DFT results

* Sn₂PtS₃Se₃ (space group Cm): optB88-vdW (remark: doubtful: it includes the strain energy of another functional's geometry) heat of formation -0.45 eV per atom